{"formula": "FNO/α-cristobalite SiO2(101), single-silanol density 4.9 nm⁻²", "case": "coverage 0.61 per nm², intact", "xc": "r²SCAN+rVV10 in VASP", "remark": "this method missed its lab check", "adsorption energy (negative if bound) [eV]": -0.54}
{"formula": "4H-SiC", "case": "O at an interstitial site, 4H polytype, charge -1, spin 1/2, about Cs symmetry, nucleus: Si with 4 C at 1.87 to 1.89 Å, 2.73 Å from the atom with the most spin, mean of 2 alike", "xc": "DD-PBE0 on HSE06 geometries", "remark": "this charge is never the stable one; probably depends on the cell's size; rough, as it's sensitive to the k-mesh; the isotropic part lacks core polarization", "isotropic ²⁹Si hyperfine coupling a [MHz]": -18.7, "axial ²⁹Si hyperfine coupling b (A∥ = a + 2b) [MHz]": -1.72}
{"formula": "asymmetric 48.2° grain boundary (5 -7 1)/(-1 -1 1) (Σ15) in bcc W", "xc": "RPBE", "remark": "not checked against measurements", "grain boundary energy [J/m²]": 2.49}
{"formula": "monoclinic ZrO2", "sg": "P21/c", "case": "substitutional Pd on the Zr site, in its lowest form at each charge", "xc": "r2SCAN", "remark": "not checked against measurements", "lowest principal value of the elastic dipole (positive if it expands the crystal) (charge -2, Fermi level at the valence band top) [eV]": -1.0, "middle principal value of the elastic dipole (positive if it expands the crystal) (charge -2, Fermi level at the valence band top) [eV]": 7.4, "highest principal value of the elastic dipole (positive if it expands the crystal) (charge -2, Fermi level at the valence band top) [eV]": 11.6}
{"formula": "heavily aluminum-doped 3C-SiC (F-43m) with 1.56% silicon-site substitution (7.6×10²⁰ cm⁻³)", "case": "periodic array of neutral dopants, at the undoped r2SCAN lattice, no spin-orbit coupling", "xc": "r2SCAN", "remark": "the same calculation in HSE06 missed its lab check", "optical effective mass of the holes [m_e]": 0.759, "unscreened plasma energy [eV]": 1.17}
{"formula": "gas-phase dissociative ionization e⁻ + SiF3(NHMe) → SiF3 + NHMe⁺ (rearranged) + 2 e⁻", "xc": "ωB97M-V//ωB97X-D3(BJ)", "remark": "not checked against measurements", "thermochemical threshold energy at 0 K [eV]": 10.80}
{"formula": "Ta(N(CH3)2) adsorbed on N-terminated ε-TaN(10-11)", "xc": "RPBE//rev-vdW-DF2", "remark": "the same calculation in rev-vdW-DF2 missed its lab check", "formation energy (against Ta(s), CH4(g), NH3(g) and H2(g)) [eV]": 2.07}
{"formula": "gaseous Si(nBu)Cl2⁻", "case": "singlet, anion of: butyldichlorosilicon", "xc": "ωB97X-D3(BJ)", "Si-C distance (center to ligand) [Å]": 1.928, "Si-Cl distance (center to ligand) [Å]": 2.219, "C-Si-Cl angle [degrees]": 95, "Cl-Si-Cl angle [degrees]": 98}
{"formula": "amorphous 4:2:3 indium-gallium-zinc oxide", "case": "O atom (neighbours Zn at 1.91 Å (which has 4 O), Zn at 1.92 Å (4 O), Zn at 2.01 Å (4 O), Zn at 2.02 Å (5 O); 2.46 Å from the defect) at interstitial H (charge 0; as H on metal; nearest metals Zn at 1.8 Å, In at 2.0 Å, Zn at 3.1 Å, In at 3.1 Å and Zn at 3.1 Å)", "xc": "LAK on r²SCAN geometries", "remark": "a learned potential made the glass; the structure isn't a minimum in HSE06; this form is never the stable one in HSE06", "isotropic ¹⁷O hyperfine coupling [MHz]": -26.8, "principal ¹⁷O hyperfine value (smallest in size) [MHz]": -12.1, "principal ¹⁷O hyperfine value (middle in size) [MHz]": -12.5, "principal ¹⁷O hyperfine value (largest in size) [MHz]": -55.9}
{"formula": "zinc blende Si0.5Ge0.5", "case": "H–vacancy defect pair (H_i–V_Si), an ordered alloy, charge +1, atom: Si with 4 Ge at 2.40 to 2.44 Å, 3.8 Å from the defect", "xc": "HSE06 ΔSCF on r²SCAN geometries", "remark": "such values missed their lab check; one k-point can split like atoms by about 0.3 eV; the frozen core may make Si's shifts 10 to 20% too large", "core-level Si 2p binding-energy shift (relative to the perfect crystal) [eV]": 0.24}
{"formula": "Mo(110)–amorphous Al2O3–Mo(110) junction with O added at an areal density of 6.2 nm⁻²", "case": "O atom (bonded to 3 Al at 1.72 to 1.82 Å; 2.4 Å from the defect's centre; 3.5 Å into the amorphous Al2O3 from the electrode's outer plane) at an O vacancy (3.9 Å into the amorphous Al2O3 from the electrode's outer plane) in a stack", "xc": "PBEsol ΔSCF on r²SCAN geometries", "remark": "atoms' shifts narrowly missed their lab check; one small model of the interface; the stack has a lower, rebuilt form; includes a wider rearrangement of the stack", "core-level O 1s binding-energy shift (relative to the same atom without the defect) [eV]": 0.87, "initial-state part of the O 1s shift (relative to the same atom without the defect) [eV]": 0.88, "final-state (screening) part of the O 1s shift (relative to the same atom without the defect) [eV]": -0.01}
{"formula": "amorphous 2:1:2 indium-gallium-zinc oxide", "case": "defect-free", "xc": "r²SCAN with semicore states", "remark": "such values missed their lab check, which had only other elements; a learned potential made the glass", "mean size of the quadrupole coupling C_Q of ¹¹⁵In (mean over 4 quenched samples) [MHz]": 217, "mean size of the quadrupole coupling C_Q of ¹¹⁵In (lowest of 4 quenched samples) [MHz]": 209, "mean size of the quadrupole coupling C_Q of ¹¹⁵In (highest of 4 quenched samples) [MHz]": 226, "scatter (1σ) of the mean size of the quadrupole coupling C_Q of ¹¹⁵In (over 4 quenched samples) [MHz]": 8}
{"formula": "gas-phase electron-impact dissociative ionization Mo(CO)4(PF3) + e⁻ → PF3⁺ + Mo(CO)4 + 2e⁻", "xc": "PBE0-D3(BJ)//ωB97X-D3(BJ)", "remark": "not checked against measurements", "thermochemical threshold energy at 0 K [eV]": 12.74}
{"formula": "β-Si3N4(0001) surface terminated with 6.0 OH nm⁻² and 6.0 NH nm⁻²", "case": "reaction Mo(cht)(CO)3 → Mo(cht)(CO)2* + CO (Mo(cht)(CO)3 = tricarbonyl(cycloheptatriene)molybdenum), 1.50 nm² cell, gas at 10 Pa", "xc": "transition-state theory on r²SCAN+rVV10", "remark": "this method missed its lab check on sticking probabilities; a higher saddle may lie on the way; the slab has a lower form", "Arrhenius activation energy of the reaction from the adsorbed state (250 °C) [eV]": 1.45, "log10 of the prefactor of the reaction from the adsorbed state in s⁻¹ (250 °C)": 12.6, "log10 of the rate constant of the reaction from the adsorbed state in s⁻¹ (250 °C)": -1.4, "log10 of the reverse rate constant in s⁻¹ (250 °C)": 8.6, "log10 of the reaction probability per collision (250 °C)": -12.6}
{"formula": "dissociative ionization of gas-phase CF2BrCF2Br by electron impact to give CF2BrCF2⁺ + Br + 2e⁻", "case": "parent molecule: 1,2-dibromotetrafluoroethane", "xc": "B2GP-PLYP-D3(BJ)//ωB97X-D3(BJ)", "remark": "this method's mean absolute error is over its lab check's limit", "thermochemical threshold energy at 0 K [eV]": 11.55}
{"formula": "periclase (MgO)", "xc": "r2SCAN", "lattice constant a [Å]": 4.193, "observed": "a = 4.203 Å (rock salt, 298 K)"}
{"formula": "am-InGaZnO4", "case": "H atom (of a hydroxyl; nearest O at 0.972 and 2.49 Å; its O has Zn at 2.09 Å (which has 5 O), In at 2.18 Å (6 O), Zn at 2.28 Å (4 O)) at interstitial H (charge -1; as a hydroxyl; nearest metals Zn at 2.6 Å, Zn at 2.7 Å, In at 2.7 Å, Ga at 3.1 Å and Ga at 3.3 Å)", "xc": "r2SCAN", "remark": "such values missed their lab check, which had only other elements; a learned potential made the glass; metals trap two of the electrons, and in HSE06 such forms are almost never as stable as charge +1; includes a lasting rearrangement of the glass", "quadrupole coupling C_Q of ²H [MHz]": 0.284, "field-gradient asymmetry η": 0.03}
{"formula": "N3≡Ga• dangling bond near the SiO2/GaN polar-face interfaces", "case": "0.7 Å into the GaN from interface 1, the Ga face, (0001), of GaN against SiO2, total charge 0, reaction: Ga• + H2 → Ga-H + H", "xc": "RPBE + transition-state theory with a kT/h prefactor", "remark": "one path at one site in one model; the released atom ends up bonded, not free; not checked against measurements", "log10 of the zero-point-corrected reverse rate per second (at 125 °C)": 7.8, "log10 of the zero-point-corrected reverse rate per second (at 400 °C)": 10.1}
{"formula": "Si(111) capped by a monolayer of H, one on each topmost Si", "case": "etch step (*Si)GeH2(OH) + HF(g) → *SiH + GeH2F(OH)(g) (HF breaking the last Ge-Si back bond), 1.15 nm² cell", "xc": "ωB97M-V//r²SCAN+rVV10 with a CCSD(T) cluster correction", "remark": "r2SCAN+rVV10 missed its lab check on barriers", "activation barrier (from the adsorbed state) [eV]": 2.29, "transition-state energy (relative to the separated reactants) [eV]": 1.80, "reverse barrier (from the adsorbed products) [eV]": 2.23}
{"formula": "gaseous BrF5", "case": "name: bromine pentafluoride", "xc": "r²SCAN-D4//ωB97X-D3(BJ)", "remark": "not checked against measurements", "vertical ionization energy [eV]": 13.13, "adiabatic ionization energy [eV]": 12.75, "vertical electron affinity [eV]": 1.33, "adiabatic electron affinity [eV]": 3.89, "anion vertical detachment energy [eV]": 5.19}
{"formula": "WC", "sg": "P-6m2", "case": "random substitution of carbon by hydrogen, 11.8 per 100 lattice sites, or 24% of the C sites, atoms at rest, averaged over directions", "xc": "LDA + Kubo-Greenwood on PBEsol geometries", "remark": "not checked against measurements; not fully relaxed", "residual resistivity [μΩ cm]": 155, "residual resistivity per defect concentration [μΩ cm per % of sites]": 13}
{"formula": "CH2C(CH)CCH(a) → CH2C(C)CCH(a) + H(a) on the (110) face of CsCl-prototype RuSi terminated by both Ru and Si", "xc": "r²SCAN+rVV10//rev-vdW-DF2", "remark": "not checked against measurements", "reaction energy (each species adsorbed separately) [eV]": 0.69}
{"formula": "wurtzite AlN", "sg": "P63mc", "case": "Au migration by the interstitial mechanism, path: the lowest for long-range travel within one plane, charge -1", "xc": "PBEsol", "remark": "a rival form or path lies close; not checked against measurements", "migration volume (positive if pressure raises the barrier) [Å³]": 2.9, "slope of the migration barrier with tensile biaxial strain in the (001) plane [meV/%]": -52, "slope of the migration barrier with tensile strain under uniaxial stress along [100] (minimum over orientations) [meV/%]": -37, "slope of the migration barrier with tensile strain under uniaxial stress along [100] (maximum over orientations) [meV/%]": 13}
{"formula": "cubic ZnSe", "xc": "HSE06 (partly with r²SCAN force constants) + Boltzmann transport (3- and 4-phonon scattering)", "remark": "only informally compared with measurements", "lattice thermal conductivity at 300 K (isotopically pure) [W/(m K)]": 18.6}